Computed values

DFT (r2SCAN) predicts that Mo$_2$CrB$_2$ (molybdenum chromium boride) [#127] has a largest sphere-integrated spin magnetisation of 1.10 Bohr magnetons and a relative energy of the lowest-lying non-altermagnetic spin structure (lowest altermagnet taken as zero) of -16 meV per magnetic atom.
DFT (r2SCAN) predicts that Na2Y2B2TeO10 [P21/c] has an Y 4d orbital occupancy per atom of 1.1, an Y 4d-band center vs. VBM (occupied states) of -2.71 eV, a B 2p orbital occupancy per atom of 1.0, a B 2p-band center vs. VBM (occupied states) of -4.04 eV, a Te 5s orbital occupancy per atom of 0.7 and a Te 5s-band center vs. VBM (occupied states) of -9.48 eV.
DFT (r2SCAN) predicts that Zn3GaAl [C2/m] has a volume-normalized absorption cross section of a small nanosphere in water (400–700 nm) of 4.8 μm²/μm³ and a volume-normalized absorption cross section of a small nanosphere in water (700–1350 nm) of 1.5 μm²/μm³.
DFT (r2SCAN) gives Hf$_2$Ni$_2$Al intermetallic [#127] a d$_{NN}$(Ni–Ni) of 2.50 Å, a d$_{NN}$(Hf–Ni) of 2.57 Å and a d$_{NN}$(Ni–Al) of 2.74 Å.
hybrid DFT (HSE06) gives CaGa$_2$P$_2$ (calcium gallium phosphide) [#194] a calculated direct gap E$_g$^dir of 1.58 eV and a calculated E$_{gap}$ with SO coupling of 0.76 eV.
hybrid DFT (HSE06) predicts that RaCdOSe [P63mc] has a calculated direct gap E$_g$^dir of 2.44 eV, a calculated E$_{gap}$ with SO coupling of 2.30 eV and a calculated SOC-corrected minimum direct gap of 2.30 eV.
DFT (r2SCAN) predicts that GaTi$_8$N$_4$ (gallium titanium nitride) [#87] has a bulk modulus B$_0$ of 181 GPa.
DFT (r2SCAN) gives Pd$_7$SnTe$_2$ (palladium tin telluride) [#139] a resistivity × MFP, worst axis of 25.6 ×10⁻¹⁶ Ω m².